r2SCAN+rVV10 run on (0001) surface of β-Si₃N₄ terminated by OH (6.0 nm⁻²) and NH (6.0 nm⁻²), etch step (*N)2(*NH)Si(OH) + HF(g) + H2O(g) → (*N)(*NH)SiF(OH) + *NH + H2O(g) (HF breaking the Si-N back bond (to *N), with H2O as the proton's relay), 1.50 nm² cell (remark: not checked against measurements; the surface is metastable, as it has a lower form) finished: E_coads (both molecules before reaction, negative when bound) = -1.31 eV, E(separated products) − E(separated reactants) = -0.15 eV, overall reaction energy at the best site identified (reactants and products both separated) = -0.35 eV, relative energy of the adsorbed product state (separated reactants = 0) = -0.69 eV
PBE0-D3(BJ) on r2SCAN+rVV10 geometries run on silicon (amorphous, hydrogenated, 10 at.% H, cell formula H₁₂Si₁₀₈), reaction Si-H + HCl → Si-Cl + H2 of one molecule with one Si-H bond, lowest found in a search over such bonds (remark: the same calculation in r2SCAN+rVV10 missed its lab check on reaction energies; a learned potential made the glass; some cells of the glass have a lower form) finished: net reaction energy (zero at infinitely separated molecule and glass, byproduct evolved as free gas, exothermic negative) = -0.90 eV
PBEsol on HSE06 geometries run on o-hafnium(IV) oxide (#29), complex of the O vacancy and a Sc dopant on a Hf site, charge +2, spin 1/2, on the O site with 3 Hf at a mean 2.10 Å, about C1 symmetry, nucleus: O with 3 Hf at 2.03 to 2.26 Å, 2.54 Å from the atom with the most spin (remark: the electron may be partly the host's own) finished: isotropic ¹⁷O hyperfine constant A_iso = -10.9 MHz, electron–nuclear dipolar coupling constant T for ¹⁷O (A∥ = A_iso + 2T) = -24.3 MHz, integrated spin magnetization in the atom's Voronoi volume = 0.156 electrons
DD-r2SCAN run on 4H-SiC (P63mc), Y on Si's site, on the quasi-cubic site of Si, net spin 1 μB at charge 0 and 0 μB at charge -1 finished: configuration-coordinate difference ΔQ between the q = 0 and q = -1 equilibrium geometries = 1.60 amu^½ Å, largest single-atom relaxation between charge states 0 and -1 = 0.15 Å
PBEsol on HSE06 geometries run on β-Ga2O3 (C2/m), Fe on Ga's site next to Si on Ga's site, charge +1, spin 5/2, on the Ga site with 4 O at a mean 1.84 Å and the Ga site with 6 O at a mean 2.00 Å, about Cs symmetry, nucleus: O with 2 Ga at 1.83 to 1.94 Å and 1 Fe at 1.95 Å, 1.95 Å from the atom with the most spin, mean of 2 alike finished: isotropic ¹⁷O hyperfine constant A_iso = -13.1 MHz, electron–nuclear dipolar coupling constant T for ¹⁷O (A∥ = A_iso + 2T) = -2.17 MHz, quadrupolar coupling constant χ of oxygen-17 = 3.99 MHz, integrated spin magnetization in the atom's Voronoi volume = 0.181 electrons
HSE06 run on monoclinic zirconium(IV) oxide, Au dopant on a Zr site, charge +2, spin 1/2, about C1 symmetry, nucleus: O with 1 Au at 2.07 Å and 3 Zr at 2.25 to 2.61 Å, 2.56 Å from the atom with the most spin finished: net p-electron spin within the atom's projector augmented-wave sphere = 0.051 electrons
RPBE//r2SCAN+rVV10 run on In₂O₃(111) (bixbyite, Ia-3, fluorinated surface, 3.4 F/nm²), ligand transfer F* + Sn(acac)2 → acac* + SnF(acac), which hands acac to a top In atom (originally bonded to 3 O and 3 F), 1.78 nm² cell (remark: r2SCAN+rVV10 missed its lab check on barriers; a higher saddle may lie on the way; a lower path may exist; the barrier may be largely the molecule's release from another site; the reagent may bind far more strongly at the surface's O) finished: forward activation barrier starting from the adsorbed reactant = 1.28 eV
a mean-field microkinetic model on r2SCAN+rVV10//rev-vdW-DF2 (worse than guessing on published processes) run on NiSi₂ thermal ALD with alternating Ni(CH₂CHCH₂)₂ and SiH₃N(CH₃)₂ pulses, Ni(CH₂CHCH₂)₂ first, on Si-terminated NiSi₂(111), doses: 10 Pa for 2 s then 100 Pa for 10 s, with 5 s purges (remark: this model missed its lab check; growth from the precursor alone may be false; the model has no sink for the precursor's carbon, so any that stays limits growth; saturation is unsure, as dense layers rebuild the surface; a dose's limit may be the assumed depth at some temperatures) finished: onset temperature of the ALD window in a scan from 50 to 400 °C = 175 °C
r2SCAN run on Ru (P63/mmc), ordered alloy with In on 1 of 16 Ru sites, neutral Ru15In cell of symmetry P-6m2, in tension along [0001], other stresses relaxed (remark: run without spin, though a magnetic state lies lower at the highest stress) finished: lateral strain normal to both the tensile axis and [21̄1̄0] at 15% elongation = -2.8 %, lateral strain normal to both the tensile axis and [21̄1̄0] at 17.5% elongation = -3.2 %
rev-vdW-DF2 run on CH₂CH₂CH₂CH₂CH ring adsorbed on Pt(111) finished: q_Bader(ads) = 0.11 e, ΔWF on adsorption, 1.29 nm² per adsorbate = -0.68 eV, highest-frequency harmonic mode of the adsorbate = 2998 cm⁻¹
r2SCAN (VASP) run on BAs (boron monoarsenide) (#216), Li interstitial at the (111) coherent twin boundary, a rotation twin, charge +1 finished: lithium Bader net charge at the most energetically favourable site within the fault = 0.8 e, closest lithium–boron contact at the energetically preferred site inside the fault = 2.119 Å, QTAIM charge of Li at a site remote from the fault = 0.8 e, d_min(Li–B) far from the fault = 2.117 Å
DD-PBE0 on r2SCAN geometries run on single interstitial Rh atom in a-Sc₂O₃, charge +3, Fermi level at mid-gap, mean over cells' lowest sites (remark: not checked against measurements; a learned potential made the glass) finished: dissolution energy with respect to a free Rh atom = -2.08 eV
RPBE//r2SCAN+rVV10 run on GaAs (110) surface, otherwise clean, reaction SH* → S* + H* (decomposition of an adsorbed fragment; the group's H moves to a surface As atom that is bonded to its site) at two bonded surface atoms (Ga-SH and As-H), 1.35 nm² cell (remark: r2SCAN+rVV10 missed its lab check on barriers) finished: activation energy = 1.87 eV, ΔE‡_rev = 0.67 eV
RPBE ΔSCF on r2SCAN+rVV10 geometries run on bare cubic TaN(100), distorted, Si atom (in SiH2; bonded to 2 H, and to N of the surface) of reacted SiH3Cl (split into SiH2 (on N and Ta), H (on Ta) and Cl (on Ta)), coverage 0.65 per nm² (remark: not checked against measurements; the thin slab distorts; the surface is metastable, as it has a lower form; the slab is probably too thin, so it may be 0.4 eV off; other products may be lower) finished: ΔBE(Si 2p3/2) vs. Si bonded to 3 H and Cl in SiH₃Cl(g) (adsorbate-free surface work function added) = -4.25 eV
optB88-vdW//rev-vdW-DF2 run on the reaction CH3CH2I* → CH2CH2I* + H* on Mo(110) precovered with 10.7 CO per nm², 1.12 nm² cell (remark: the same calculation in rev-vdW-DF2 missed its lab check on clean surfaces' barriers; the barrier may be too high, as the path starts above the reactants' lowest state; the clean surface's value is doubtful; further bonds break past the saddle) finished: difference in gas-referenced transition-state energy between the covered and clean surfaces (covered − clean) = 2.20 eV
detailed balance with unit sticking on rev-vdW-DF2 run on AlCl adsorbed on the Al-terminated NiAl(100) surface (remark: this method missed its lab check on binding energies) finished: log10 of the thermal desorption rate constant k_des in s⁻¹ at 200 °C = -11.5, log10 of the thermal desorption rate constant k_des in s⁻¹ at 300 °C = -6.8, log10 of the thermal desorption rate constant k_des in s⁻¹ at 400 °C = -3.5
DLPNO-CCSD(T)/CBS//B3LYP-D4 plus ωB97M-V/SMD solvation run on aqueous-phase scission of the silicon–oxygen bond in Si(OSiH₃)(OH)₂-OSiH₃ (a molecular model for SiO₂) by the F⁻ ion, no further explicit waters, etchant at 1 mol/L, associative path (remark: this method missed its lab check; the change with temperature is unreliable; with so few waters the barrier may be far off) finished: log10 k (Eyring, per bond, k in s⁻¹, 80 °C, 1 M etchant) = 6.4
HSE06 on r2SCAN+rVV10 geometries run on orthorhombic Pca2₁ Hf₀.₅Zr₀.₅O₂, (011) film at +3% biaxial strain, one quasi-random Hf16Zr16O64 cell, uniform polarization reversal through the tetragonal structure (remark: not checked against measurements; the tetragonal structure is distorted) finished: energy barrier for polarization reversal = 38.3 meV per formula unit
RPBE//rev-vdW-DF2 run on AlH(CH3)2 adsorbed on Al-terminated γ-TiAl(110) precovered with 4.4 N(CH3)2 per nm², 1.37 nm² cell (remark: the same calculation in rev-vdW-DF2 missed its lab check on clean surfaces; the layer rearranges into a higher form than its reference, and a lower one may exist; an adsorbed state may be short-lived) finished: energy of adsorption (negative = exothermic) = 0.81 eV, shift in adsorption energy vs. the clean surface (positive if weaker) = 1.66 eV
r2SCAN with a full core hole run on a-InGaZnO₄ (cooling rate 270 K/ps), O atom (of a hydroxyl; neighbours Zn at 2.04 Å (which has 6 O), Zn at 2.06 Å (4 O), In at 2.24 Å (6 O); H at 0.975 Å; 0.98 Å from the defect) at interstitial H (charge +1; as a hydroxyl; nearest metals Zn at 2.4 Å, Zn at 2.5 Å, Ga at 2.6 Å, In at 2.8 Å and Zn at 2.8 Å), 1 eV broadening, energy scale calibrated to ZnO's measured peak (remark: such values missed their lab check; a learned potential made the glass; includes a lasting rearrangement of the glass) finished: oxygen K-edge photoabsorption onset (defined by σ reaching 0.25 Mb) = 533.99 eV, spectral centroid Ec of the oxygen K-edge absorption in the range 528 to 548 eV = 539.31 eV, oxygen K-shell absorption peak energy Ep (only peak) = 536.3 eV
HSE06 on r2SCAN+rVV10 geometries run on Ca-W co-doped m-Hf₀.₅Zr₀.₅O₂ (P21/c), 3.12 cat% Ca and 3.12 cat% W, stress-free, one quasi-random Hf15Zr15CaWO64 cell (remark: not checked against measurements) finished: E_HOMO − E_HOMO(polar Pca2_1 phase), anion-aligned = 0.00 eV, ΔE_CBM vs polar Pca21 phase (anion alignment) = -0.15 eV
LAK on r2SCAN geometries run on amorphous In-Ga-Zn-O (In:Ga:Zn = 2:3:1), O atom (bonded to 1 In, 2 Ga and 1 Zn; 2.58 Å from the defect) at an O vacancy (charge 0; the missing O was bonded to 2 In, 1 Ga and 1 Zn; nearest metals In at 1.9 Å, Ga at 2.2 Å, Zn at 2.4 Å, In at 2.8 Å and Ga at 3.5 Å) (remark: such values missed their lab check; a learned potential made the glass) finished: ¹⁷O quadrupole coupling constant (C_Q) = -1.71 MHz
r2SCAN run on V_C close to the interface between nitrided SiO₂ and the polar faces of 4H-SiC, 3.2 Å into the 4H-SiC from interface 2, the C face, (000-1), of 4H-SiC against nitrided SiO2, at a site bonded to 4 Si (remark: one site in one model; shallow levels aren't counted; includes a wider rearrangement of the stack; the carrier is trapped on other atoms nearby; involves a charge that breaks a bond of the interface's own) finished: equilibrium charge state for EF = E_VBM of 4H-SiC = 2 e, equilibrium defect charge with EF aligned to the bottom of the conduction band of 4H-SiC = -1 e
HSE06 run on O vacancy with added H near the interface of monoclinic HfO₂(001) on amorphous SiO₂, 0.5 Å into the monoclinic HfO2 from interface 2 (remark: one site in one model; the passivant doesn't stay bonded at the defect; includes a wider rearrangement of the stack; its depth differs with its charge; this method missed its lab check) finished: (+3/+1) charge transition level above the VBM of monoclinic HfO₂ = 2.57 eV
r2SCAN run on amorphous In-Ga-Zn-O (In:Ga:Zn = 1:4:1), O atom (bonded to 3 In and 1 Ga; 3.71 Å from the defect) at an O vacancy holding one H (charge +1; as H on metal; the missing O was bonded to 1 In, 2 Ga and 1 Zn; nearest metals Ga at 1.8 Å, In at 2.3 Å, Ga at 2.8 Å, Zn at 2.9 Å and Zn at 3.2 Å) (remark: such values missed their lab check; a learned potential made the glass) finished: ¹⁷O quadrupole coupling constant (C_Q) = 3.17 MHz, asymmetry parameter η of the electric field gradient tensor = 0.21
r2SCAN run on O vacancy with 2 N in place of 2 O beside it near the interface of SiO2 on the polar faces of GaN, 0.7 Å into the amorphous SiO2 from interface 1, the Ga face, (0001), of GaN against SiO2 (remark: one site in one model; the defect moves or rebonds away from this site; includes a wider rearrangement of the stack; the same calculation in HSE06 missed its lab check) finished: defect transition level (+1/0) above EV of GaN = 0.65 eV
r2SCAN with half a core hole run on amorphous Ga-Zn-O with Ga:Zn = 1:1, O atom (neighbours Zn at 1.82 Å (which has 3 O), Zn at 1.86 Å (4 O), Zn at 1.97 Å (4 O); 3.28 Å from the defect) at an O vacancy (charge 0; the missing O was bonded to 2 Ga and 2 Zn; nearest metals Ga at 1.4 Å, Ga at 1.6 Å, Zn at 2.3 Å, Zn at 2.8 Å and Zn at 2.9 Å), 1 eV broadening, energy scale calibrated to ZnO's measured peak (remark: such values missed their lab check; a learned potential made the glass) finished: oxygen K-edge photoabsorption onset (defined by σ reaching 0.25 Mb) = 531.06 eV, spectral centroid Ec of the oxygen K-edge absorption in the range 528 to 548 eV = 538.95 eV, O K-edge XANES peak energy (peak 1 of 3) = 537.9 eV, hν at the 2nd of 3 O K-edge absorption maxima = 542.3 eV, energy position of peak 3 of 3 in the O K-edge absorption spectrum = 544.8 eV
r2SCAN+rVV10 run on Ge(111), with one H on each top Ge atom, etch step (*Ge)SiH2F → *GeH + SiHF(g) (SiHF leaving), 1.25 nm² cell (remark: its k-points omit Γ, so the gap may be too wide) finished: energy of the highest occupied state of the initial slab, referenced to vacuum = -4.79 eV, position of the slab's lowest empty level prior to reaction, with the vacuum level set to zero = -3.30 eV, position of the slab's highest occupied electronic level after the step and loss of any gaseous product (vacuum level set to zero) = -4.69 eV, bottom of the slab's unoccupied states relative to vacuum at the end of the step, with any evolved gas removed = -3.20 eV
B3LYP-D4/C-PCM run on aqueous cleavage of the In-O bond of In(OH)2(H2O)-OZn(OH)(H2O)2 (a cluster model of an oxide of In, Ga, Zn or Sn, such as IGZO or ITO) by oxalic acid, 3 further explicit waters, etchant at 1 mol/L, a path on which the metal first binds the new group (remark: this method missed its lab check; the metal has fewer neighbors than in many solids, so may react far more easily than its film; the metal may hold too few waters; ωB97M-V's barriers on metals are below measured ones; forms with a further bridge, which can be much lower, were left out) finished: ΔG at 25 °C from the lower to the upper of the two points defining the ωB97M-V barrier = 46.1 kJ/mol
PW6B95-D3(BJ)//ωB97X-D3(BJ) run on gas-phase protolysis TaCp(CO)4 + HCOOH → Ta(HCOO)(CO)₄ + CpH (remark: the same calculation in ωB97M-V missed its lab check on transition metals' reaction enthalpies) finished: 298 K reaction enthalpy = 90.5 kJ/mol
HSE06 on r2SCAN+rVV10 geometries run on Gd in place of Zr at the 180° domain wall on (100) in polar orthorhombic (Pca21) ZrO2, with the tetragonal pattern kept and the polar layers in register, charge -1, defect at (0, 0, 0) of the non-polar parent's cell, one defect per 51 Å² of wall (remark: not checked against measurements; uncorrected for its images' field, which can attract the wall) finished: magnitude of the energy change of the defect from one domain to the other = 0.003 eV
PBEsol ΔSCF on r2SCAN+rVV10 geometries run on adsorbate-free (111) surface of CoSi₂ with Si/Co/Si as its top three atomic layers, Br atom (in Br2Si; bonded to Si; one of 2 alike) of reacted SiBr4 (split into Br2Si (on Co and Si) and 2 × Br (on Co and Si)), coverage 0.91 per nm² (remark: its lab check passed, but had no case like this; other products may be lower) finished: BE(Br 3d5/2) relative to the Fermi edge with single-line experimental calibration = 68.95 eV